Simulation summary

Crystal & Symmetry & Theory & Result \\
\hline
Sc$_2$B$_3$C$_2$ & Cmmm & r2SCAN & Sc-3d N(E$_F$) per eV per Sc atom 0.56; B-2p N(E$_F$) per eV per B atom 0.16; C-2p N(E$_F$) per eV per C atom 0.13 \\
Sc2Zr3Rh2 & C2/m & r2SCAN & Sc-3d N(E$_F$) per eV per Sc atom 1.06; Zr-4d N(E$_F$) per eV per Zr atom 1.10; Rh-4d N(E$_F$) per eV per Rh atom 0.37 \\
Mo$_5$V$_5$Nb$_2$ & C2/m & r2SCAN & Nb-4d N(E$_F$) per eV per Nb atom 0.53; V-3d N(E$_F$) per eV per V atom 0.94; Mo-4d N(E$_F$) per eV per Mo atom 0.42 \\
AlCoV$_2$ & I4/mmm & r2SCAN & V-3d N(E$_F$) per eV per V atom 0.77; Co-3d N(E$_F$) per eV per Co atom 0.58; Al-3p N(E$_F$) per eV per Al atom 0.22 \\
ScHfSe3 & C2/m & r2SCAN & Sc-3d N(E$_F$) per eV per Sc atom 0.63; Hf-5d N(E$_F$) per eV per Hf atom 0.81; Se-4p N(E$_F$) per eV per Se atom 0.079 \\
AgAu$_2$Ge & Fm$\bar{3}$m & r2SCAN & Au-5d N(E$_F$) per eV per Au atom 0.049; Ag-4d N(E$_F$) per eV per Ag atom 0.035; Ge-4s N(E$_F$) per eV per Ge atom 0.007; Ge-4p N(E$_F$) per eV per Ge atom 0.32 \\
InNi$_9$Mn$_2$ & P4/mmm & r2SCAN & Mn-3d N(E$_F$) per eV per Mn atom 0.26; Ni-3d N(E$_F$) per eV per Ni atom 0.51; In-5s N(E$_F$) per eV per In atom 0.080; In-5p N(E$_F$) per eV per In atom 0.23 \\
Zn$_3$Ir$_2$Zr$_3$ & P$\bar{6}$2m & r2SCAN & Zr-4d N(E$_F$) per eV per Zr atom 0.81; Ir-5d N(E$_F$) per eV per Ir atom 0.32; Zn-3d N(E$_F$) per eV per Zn atom 0.009 \\
PuLa$_3$S$_4$ & C2/m & r2SCAN & La-5d N(E$_F$) per eV per La atom 0.55; La-4f N(E$_F$) per eV per La atom 0.15; Pu-6d N(E$_F$) per eV per Pu atom 0.37; Pu-5f N(E$_F$) per eV per Pu atom 1.76; S-3p N(E$_F$) per eV per S atom 0.061 \\
Pt$_5$Ba$_2$B$_4$ & C2/m & r2SCAN & Ba-5d N(E$_F$) per eV per Ba atom 0.18; Pt-5d N(E$_F$) per eV per Pt atom 0.17; B-2p N(E$_F$) per eV per B atom 0.18 \\
MgCa$_2$GeN & P4/mmm & r2SCAN & Ca-3d N(E$_F$) per eV per Ca atom 0.21; Ge-4s N(E$_F$) per eV per Ge atom 0.009; Ge-4p N(E$_F$) per eV per Ge atom 1.03; N-2p N(E$_F$) per eV per N atom 0.26 \\
PdTiHf$_4$ & P4/mmm & r2SCAN & Hf-5d N(E$_F$) per eV per Hf atom 0.89; Ti-3d N(E$_F$) per eV per Ti atom 1.35; Pd-4d N(E$_F$) per eV per Pd atom 0.36 \\
Ga$_2$Y$_6$S$_3$ & C2/m & r2SCAN & Y-4d N(E$_F$) per eV per Y atom 0.70; Ga-4s N(E$_F$) per eV per Ga atom 0.002; Ga-4p N(E$_F$) per eV per Ga atom 0.52; S-3p N(E$_F$) per eV per S atom 0.048 \\
Rh$_3$MgCa$_2$ & P6$_3$/mmc & r2SCAN & Ca-3d N(E$_F$) per eV per Ca atom 0.14; Rh-4d N(E$_F$) per eV per Rh atom 0.77 \\
Sn$_3$InMg$_{12}$ & P4/mmm & r2SCAN & In-5s N(E$_F$) per eV per In atom 0.061; In-5p N(E$_F$) per eV per In atom 0.75; Sn-5s N(E$_F$) per eV per Sn atom 0.035; Sn-5p N(E$_F$) per eV per Sn atom 0.49 \\
Ni$_9$HfSi$_2$ & P4/mmm & r2SCAN & Hf-5d N(E$_F$) per eV per Hf atom 0.062; Ni-3d N(E$_F$) per eV per Ni atom 0.45; Si-3p N(E$_F$) per eV per Si atom 0.13 \\